Simulation summary

With DFT (r2SCAN), we obtain for rhombohedral Ni3ZnO7 (nickel zinc oxide) (R-3, No. 148) (+2% equibiaxial strain in (0001), other strain components zero) an electron band mass of 1.59 m₀. With DFT (r2SCAN), we obtain for monoclinic CaGe2O5 (under 12 GPa pressure) an electron band mass of 0.37 m₀. Calculations on Zn5S4Te (I-4) with DFT (LDA) yield an electron band mass of 0.15 m₀. Calculations on monoclinic C2N2O6S2 (C2/c, No. 15) with DFT (LDA) (remark: doubtful) yield an electron band mass of 4.03 m₀. With DFT (r2SCAN), we obtain for orthorhombic LaCuO3 (lanthanum copper oxide) (Ama2, No. 40) an electron band mass of 2.57 m₀. With MS-PBEl, we obtain for orthorhombic Nb2MoO8 (niobium molybdenum oxide) (Cmm2, No. 35) an electron band mass of 1.57 m₀. Calculations on trigonal SnPbMg2Se2Te2 (P3m1, No. 156) (under biaxial strain of -3% in the (0001) plane) with DFT (r2SCAN) yield an electron band mass of 0.43 m₀. With DFT (r2SCAN), we obtain for LaY3Hf4O14 (R-3m) an electron band mass of 0.67 m₀.